Calculated properties

r2SCANh predicts that CdK2Si2Ti [P-4m2] has a net magnetic moment of 0.00 μB/atom.
DFT-r2SCAN gives ordered CdTe0.5S0.5 [R3m] a net magnetic moment of 0.00 μB/atom.
DFT-r2SCAN predicts that B2CPt2Sr [I4/mmm] has a net magnetic moment of 0.00 μB/atom.
r2SCAN+rVV10 gives Cl2Sr2Te5 [Cmcm] a net magnetic moment of 0.00 μB/atom.
DFT-r2SCAN gives Li2Mg3O6Pb [C2/m] a net magnetic moment of 0.00 μB/atom.
DFT-r2SCAN predicts that Ba4CrMo2O12Sc [R-3m] has a net magnetic moment of 0.05 μB/atom.
r2SCAN+rVV10 gives InO6Sb3 [I-42m] a net magnetic moment of 0.00 μB/atom.
DFT-r2SCAN predicts that CoIr2KTe8 [P-1] has a net magnetic moment of 0.00 μB/atom.
DFT-r2SCAN gives Cu5Li2S5 [C2] a net magnetic moment of 0.00 μB/atom.
DFT-PBEsol gives kappa-Ga2O3 a net magnetic moment of 0.00 μB/atom.
DFT-r2SCAN gives W5Ir2B14 [Cmcm] a net magnetic moment of 0.00 μB/atom.
rev-vdW-DF2 predicts that O2Pd [P-3m1] has a net magnetic moment of 0.00 μB/atom.
DFT-r2SCAN predicts that ClHP2Pt2S2 [Pc] has a net magnetic moment of 0.00 μB/atom.
DFT-r2SCAN predicts that CuO8V3 [P-1] has a net magnetic moment of 0.00 μB/atom.
DFT-HSE06 gives Cu2HgSiS4 [I-42m] a net magnetic moment of 0.00 μB/atom.
DFT-HSE06 predicts that MgIn2P12N22 [Pm] has a net magnetic moment of 0.00 μB/atom.
DFT-r2SCAN predicts that BaO8Re2 [P-3] has a net magnetic moment of 0.00 μB/atom.
r2SCAN+U+rVV10 gives Cl14Co7O24Si12 [P-3] (remark: the magnetic order is undecided) a net magnetic moment of 0.37 μB/atom.
DFT-r2SCAN predicts that Si5V6 [Ibam] has a net magnetic moment of 0.12 μB/atom.
DFT-r2SCAN predicts that Cd2SeS [Pmc21] has a net magnetic moment of 0.00 μB/atom.
DFT-r2SCAN gives AlAs2GeLiSi6 [P3m1] a net magnetic moment of 0.00 μB/atom.
DFT-r2SCAN gives IrPt3S8 [P2/m] a net magnetic moment of 0.00 μB/atom.
DFT-HSE06 gives Cd5O24Zn19 [Pmm2] a net magnetic moment of 0.00 μB/atom.
r2SCAN+U predicts that CuPtGe2O7 [Cmmm] has a net magnetic moment of 0.00 μB/atom.
DFT-r2SCAN predicts that Au2Be3Pd [P4mm] has a net magnetic moment of 0.00 μB/atom.
r2SCANh predicts that Ca4MgS5 [I4/mmm] has a net magnetic moment of 0.00 μB/atom.
DFT-r2SCAN predicts that OsPtSb2Zr2 [P-4m2] has a net magnetic moment of 0.00 μB/atom.
DFT-r2SCAN gives SSc2 [P-3m1] a net magnetic moment of 0.00 μB/atom.
DFT-r2SCAN gives B2MnRe [Amm2] a net magnetic moment of 0.00 μB/atom.
r2SCAN+U predicts that AuCo2CuO4 [R-3m] has a net magnetic moment of 0.00 μB/atom.
DFT-r2SCAN gives AuGeTe3Tl [I422] a net magnetic moment of 0.00 μB/atom.
DFT-HSE06 gives Mo2O8TiW [Cmc21] a net magnetic moment of 0.00 μB/atom.